Crystal & Symmetry & Functional & Result \\
\hline
AuAgCs$_{4}$I$_{2}$ & P2/m & r2SCAN+rVV10 & silver electric field gradient (V$_{zz}$) 0.26 ×10²¹ V/m²; EFG asymmetry parameter η at the Ag site 0.77 \\
WV$_{3}$Zr$_{2}$ & R$\bar{3}$m & r2SCAN & zirconium electric field gradient (V$_{zz}$) 5.70 ×10²¹ V/m²; EFG asymmetry parameter η at the Zr site 0.08; Zr quadrupolar coupling constant C$_{Q}$ (absolute value) 24.3 MHz; highest NQR transition frequency for Zr 7.27 MHz; vanadium electric field gradient (V$_{zz}$) 1.75 ×10²¹ V/m²; EFG asymmetry parameter η at the V site 0.63 \\